DFT results

When the Li_i–Au_Si complex in diamond cubic Si in Fd-3m, cubic (charge 0, spin 1, about C3v symmetry, nucleus: Au with 4 Si at 2.36 to 2.45 Å and 1 Li at 2.48 Å, part of the defect and with the most spin) is calculated with r2SCAN on HSE06 geometries (remark: transition-metal guests' couplings missed their lab check; the ground state is unsure; the orbital term is left out, and may be large), the A_iso(¹⁹⁷Au) is -30.6 MHz and the b(¹⁹⁷Au) (A∥ = A_iso + 2b) is -7.91 MHz.